Simulation summary

Within DFT-r2SCAN, an In atom (neighbours O at 2.13, 2.19, 2.20, 2.20 and 2.27 Å; H at 1.94 Å; nearest metal Zn at 3.15 Å; 1.94 Å from the defect) at an O vacancy holding two H (charge +2; as one H on metal and a hydroxyl; the missing O was bonded to 3 In and 1 Ga; nearest metals In at 2.1 Å, In at 2.2 Å, Ga at 2.3 Å, In at 2.4 Å and Ga at 3.4 Å) in amorphous InGaZnO4 (remark: not checked against measurements; a learned potential made the glass; without the cell's charged background, about 0.2 eV higher per unit of positive charge; with the core hole its sign may differ) is found to have an initial-state In 1s binding-energy shift (relative to its element's mean in the defect-free film) of 0.29 eV and an initial-state In 1s binding-energy shift (relative to the same atom without the defect) of 0.42 eV.